Calculated properties

Task: estimate the PBE0-D3(BJ) result for the gas-phase reaction [Mg(NH2)2]2 → 2 Mg(NH2)2 (remark: not checked against measurements).
Answer: dissociation enthalpy at 298 K 259.4 kJ/mol and reaction entropy at 298 K and 1 bar 180 J/(mol K)

Q: What does ωB97M(2)//PBE0-D3(BJ) give for the gas-phase reaction [VF4]2 → 2 VF4 (remark: not checked against measurements; a ground state's spin is unsure)?
A: The dissociation enthalpy at 298 K is 49.9 kJ/mol.

Q: What does r2SCAN-D4//PBE0-D3(BJ) give for the gas-phase reaction [Hf(vinyl)4]2 → 2 Hf(vinyl)4 (remark: not checked against measurements)?
A: The dissociation enthalpy at 298 K is 49.0 kJ/mol.

Task: estimate the ωB97M-V//PBE0-D3(BJ) result for the gas-phase reaction [Ga(CF3)3]2 → 2 Ga(CF3)3 (remark: the dimer is a loose pair).
Answer: dissociation enthalpy at 298 K 89.2 kJ/mol, Gibbs energy of reaction at 298 K and 1 bar 29 kJ/mol, Gibbs energy of reaction at 500 K and 1 bar -13 kJ/mol and Gibbs energy of reaction at 700 K and 1 bar -55 kJ/mol